[LAK on r2SCAN geometries] a-InGaZnO4 obtained at a quenching rate of 270 K ps⁻¹, O atom (bonded to 1 In and 3 Zn at 1.89 to 2.17 Å) (the lower in coupling of 2 such), quenched structure 8, no defects (remark: such values missed their lab check; a learned potential made the glass): C_Q (e²qQ/h) of ¹⁷O = 2.47 MHz